Computed values

Calculations on a (10-10)-oriented surface of D019 ZrNi3 (nonmagnetic calculation) with r2SCAN yield a work function of 3.86 eV.
Calculations on a (103)-oriented surface of Cu2 K1 Se2 in I4/mmm, No. 139 with PBE yield a work function of 4.40 eV.
With PBE, we obtain for a (001)-oriented surface of Al2 Ba1 in P4/nmm, No. 129 a work function of 2.13 eV.
With PBE, we obtain for a (110)-oriented surface of As1 La2 in I4/mmm, No. 139 a work function of 2.31 eV.
With r2SCAN, we obtain for a (100)-oriented surface of P1 S1 Sc1 in Pnma, No. 62 a work function of 5.68 eV.
With r2SCAN, we obtain for a (101)-oriented surface of Ac1 Dy1 Si1 in Pnma, No. 62 a work function of 2.58 eV.
With r2SCAN, we obtain for the (001) surface of HfPd2 in I4/mmm a work function of 4.48 eV.
With PBE, we obtain for a (100)-oriented surface of half-Heusler lanthanum platinum bismuthide a work function of 3.68 eV.